DFT results

Within N12, AuLaO<sub>2</sub> (#166) ((0001) biaxial strain, ε = +0.5%) is found to have an atomic volume of 19.1 A^3/atom.

Within HISS+SOC, BiZnZr (#139) is found to have an atomic volume of 22.7 A^3/atom.